When a Cl interstitial defect in PtSi (#62) (one host Pt atom pushed out of its lattice position) is calculated with DFT (PBEsol) (remark: the crystal distorts easily, so it may depend on the cell; may depend on the cell's size), the Cl offset from the closest perfect-lattice Pt site is 1.08 Å.